Within DFT-PBEsol, Zr2Mo2C3 (space group R-3m) is found to have a lowest optical phonon at the zone centre (negative if imaginary) of 103.2 cm⁻¹, a resistivity from phonons at 300 K (in the basal plane) of 36.38 μΩ cm, a resistivity from phonons at 300 K (along c) of 74.22 μΩ cm, an electron-phonon coupling constant λ of 0.696 and an electrons' mean free path at 300 K of 4.083 nm. Within OFR2, LiIn3 (space group I4/mmm) is found to have a density of states within about 0.2 eV of the Fermi level of 0.352 states/eV per atom and a mean Fermi velocity of 11.61 10⁵ m/s. Ni2CuAg5 (space group P2/m) was studied in DFT-r2SCAN, where its volume equals 15 Å³ per atom. Within DFT-r2SCAN, TaV2MoO6 (space group R3) (under 5 GPa pressure) (remark: doubtful) is found to have a change in volume of -2.512 %. Within optB86b-vdW, VMnAl2 (space group F-43m) is found to have a volume of 13 Å³ per atom. Within PBE0-1/3, BaSr2Hf3O9 (space group P4/mmm) is found to have a calculated smallest direct gap of 7.111 eV. Ag2ZnGa (space group I-4m2) was studied in DFT-r2SCAN, where its resistivity from phonons at 300 K (in the basal plane) equals 11.35 μΩ cm, its resistivity from phonons at 300 K (along c) equals 21.85 μΩ cm, its electron-phonon coupling constant λ equals 0.633 and its electrons' mean free path at 300 K equals 8.873 nm. Within HSEsol, NiPtSn2 (space group P-3m1) is found to have a calculated band gap of 0.0 eV.